DFT results

formula & symmetry & system & functional & remark & result \\
\hline
Ge₃PbSi₃Sn & Pm & +0.8% (001) biaxial strain & r2SCAN & - & ΔE vs. the undeformed cell 1.480 meV atom⁻¹; mean in-plane stress (negative in compression) 1.167 GPa \\
alpha-PtTi & - & +3.38% [100]/[010] shear strain & PET-OMat-S (machine-learned potential) & - & ΔE vs. the undeformed cell 3.238 meV atom⁻¹; shear stress 1.957 GPa \\
MnNi₇ & Fm3̄m & -2.25% (001) biaxial strain & MACE-MPA-0 (machine-learned potential) & - & ΔE vs. the undeformed cell 10.38 meV atom⁻¹; mean in-plane stress (negative in compression) -7.032 GPa \\
AlIrLiTa & F4̄3m & +1.5% (001) biaxial strain & r2SCAN+D3(BJ) & - & ΔE vs. the undeformed cell 5.665 meV atom⁻¹; mean in-plane stress (negative in compression) 4.232 GPa \\
H₆IrLa & R3̄m & (112̄0) in-plane biaxial strain of +2.4%, no out-of-plane cell relaxation & vdW-DF-cx & - & ΔE vs. the undeformed cell 5.626 meV atom⁻¹; mean in-plane stress (negative in compression) 3.904 GPa \\
ordered AlP₀.₅As₀.₅ & P3m1 & -1.5% strain applied along the [0001] axis & SevenNet-0+D3(BJ) (machine-learned potential) & - & ΔE vs. the undeformed cell 1.671 meV atom⁻¹; uniaxial stress (tension positive) -1.613 GPa \\
Al₂NP & Pmc2₁ & -2% (010) biaxial strain & r2SCAN & - & ΔE vs. the undeformed cell 9.650 meV atom⁻¹; mean in-plane stress (negative in compression) -5.235 GPa \\
Br₂CaCl₄SbTl & C2 & -1.5% strain applied along the [001] axis & r2SCAN & - & ΔE vs. the undeformed cell 0.230 meV atom⁻¹; uniaxial stress (tension positive) -0.147 GPa \\
Cs₂Pd₂PtSe₄ & Fmmm & +0.75% (010) biaxial strain & r2SCAN+D3(BJ) & - & ΔE vs. the undeformed cell 0.366 meV atom⁻¹; mean in-plane stress (negative in compression) 0.270 GPa \\
CdZnS2 & P-4m2 & +1.6% uniaxial strain along [001], other dimensions held & Stillinger-Weber (force field) & - & ΔE vs. the undeformed cell 1.787 meV atom⁻¹; uniaxial stress (tension positive) 1.575 GPa \\
SrCaGe2Se4 & P2/m & -2.4% biaxial strain in the (001) plane & PET-OMat-S (machine-learned potential) & - & ΔE vs. the undeformed cell 7.841 meV atom⁻¹; mean in-plane stress (negative in compression) -2.075 GPa \\
InSe & C2/m & +1.5% biaxial strain in the (100) plane & rVV10 & doubtful: it relaxed to a cell whose proportions differ from the given one's by over 8% & ΔE vs. the undeformed cell 1.954 meV atom⁻¹; mean in-plane stress (negative in compression) 0.730 GPa \\